When the reaction Si2H6(g) + H* → SiH3* + SiH4(g) (exchange with a surface group; the molecule's Si atom gives one of its own H atoms to the leaving group, and takes the surface's) at a surface Si atom on H-covered Si(001)-2×1, with one C atom just under the site (2.36 nm² cell) is calculated with r2SCAN+rVV10 (remark: not checked against measurements), the precursor-state adsorption energy before reaction (negative = bound) is -0.30 eV, the reaction energy with both reactants and products at infinite separation is -0.16 eV, the energy of the adsorbed products relative to the separated reactants, before desorption is -0.31 eV and the desorption energy of the gaseous product is 0.16 eV. When the etch step (*O)2SiF2 + COF2(g) → (*O)SiF3 + *OCOF (COF2 breaking the Si-O back bond) on α-quartz SiO$_{2}$(0001) surface with 9.7 F atoms/nm² (1.44 nm² supercell) is calculated with rev-vdW-DF2//r2SCAN+rVV10 (remark: not checked against measurements), the adsorption energy of the pre-reaction complex (negative if exothermic) is -0.21 eV, the ΔE$_{rxn}$ from isolated reactants to product is 0.68 eV and the product energy relative to the separated reactants at the best site found is 0.53 eV. When the reaction Si-H* + GaMe3 → Si-GaMe2* + CH4 (ligand exchange on a hydrogen-ended surface) on Si0.5Ge0.5(100)-(2×1), with one H on each dimer atom (1.22 nm² cell) is calculated with RPBE//r2SCAN+rVV10 (remark: not checked against measurements; one random arrangement of the alloy), the precursor-state adsorption energy before reaction (negative = bound) is 0.36 eV, the reaction energy with both reactants and products at infinite separation is -0.63 eV, the energy of the adsorbed products relative to the separated reactants, before desorption is -0.49 eV and the desorption energy of the gaseous product is -0.14 eV. We ran HSE06-D3(BJ)//r2SCAN+rVV10 on the reaction O-H* + Si2Cl6 → O-Si(SiCl3)Cl2* + HCl (first ligand exchange; SiCl3 = trichlorosilyl) on monoclinic HfO$_{2}$(-111) ALD starting surface with 2.3 terminal hydroxyls and 2.3 bridging hydroxyls (OH) per nm² (surface cell area 1.31 nm²) (remark: not checked against measurements) and found that its precursor-state adsorption energy before reaction (negative = bound) is -1.98 eV, its reaction energy with both reactants and products at infinite separation is -1.83 eV, its energy of the adsorbed products relative to the separated reactants, before desorption is -2.49 eV and its desorption energy of the gaseous product is 0.65 eV. We ran ωB97M-V//r2SCAN+rVV10 with a CCSD(T) cluster correction on the etch step (*Si)2(*SiH)SiH + HCl(g) → (*Si)2SiHCl + *SiH2 (HCl breaking the Si-Si dimer bond) on Si(100)-(2×1), with one H on each dimer atom (1.18 nm² cell) (remark: not checked against measurements) and found that its adsorption energy of the unreacted molecule (negative = exothermic) is -0.14 eV and its reaction energy referenced to the separated reactants is -0.94 eV. When the etch step (*Ge)2(*GeH)GeF + H2O(g) → (*Ge)2GeF(OH) + *GeH2 (H2O breaking the Ge-Ge dimer bond) on hydrogen-passivated Ge(100)-2×1 surface with one hydrogen atom on each dimer atom (1.28 nm² supercell) is calculated with rev-vdW-DF2//r2SCAN+rVV10 (remark: not checked against measurements), the adsorption energy of the pre-reaction complex (negative if exothermic) is -0.34 eV and the ΔE$_{rxn}$ from isolated reactants to product is -0.19 eV. We ran HSE06-D3(BJ)//r2SCAN+rVV10 on the reaction O-H* + Hf(NMe2)4 → O-Hf(NMe2)3* + HNMe2 (first ligand exchange) on β-Si3N4(0001) with 6.0 OH and 6.0 NH per nm² (1.50 nm² cell) (remark: not checked against measurements) and found that its precursor-state adsorption energy before reaction (negative = bound) is -0.89 eV, its reaction energy with both reactants and products at infinite separation is -1.71 eV, its energy of the adsorbed products relative to the separated reactants, before desorption is -1.99 eV and its desorption energy of the gaseous product is 0.29 eV.